DFT results

Ga2Al2SbPAs2 (Ama2) was studied in r2SCAN meta-GGA, where its directional harmonic mean hole mass ⟨1/mh*⟩⁻¹ equals 0.201 m_0 and its relative energy E_rel (reference: Fmm2 ordering) equals 11.85 meV atom⁻¹. Mg3ZnO4 (Pm-3m) (+3.6% shear deformation between [001] and [110]) was studied in rigid-ion Morse (force field), where its lowest optical-branch frequency at the BZ center (negative for an imaginary mode) equals 185.8 1/cm. Ta3VO10 (Amm2) (+4.5% shear strain between [001] and [100]) was studied in r2SCAN meta-GGA (remark: doubtful), where its directional harmonic mean hole mass ⟨1/mh*⟩⁻¹ equals 4.092 m_0. Within DFT (PBEsol), CsCl-type SiRu (Pm-3m) is found to have a D(E) averaged from about 0.2 eV below to about 0.2 eV above EF of 0.116 states/eV per atom. Ga5BP6 (Cm) was studied in r2SCAN meta-GGA, where its ΔEf equals -0.4 eV atom⁻¹. GaB5N5P (Amm2) was studied in GFN1-xTB (tight binding), where its volume equals 11 Å³ per atom. FeCoMnNi (Pmmm) (ε_[100] = -2%, uniaxial) was studied in DFT-LDA, where its total magnetic moment per atom equals 0.9 μB/atom. Experiment gives unstrained FeCoMnNi (fcc, Fm-3m) a saturation moment per atom of 0.19 μB (as-cast, not at 0 K). SnSi3O8 (Cmmm) (constrained to the GeSi3O8 lattice) was studied in HSE06@PBE, where its calculated min. direct gap equals 6.173 eV.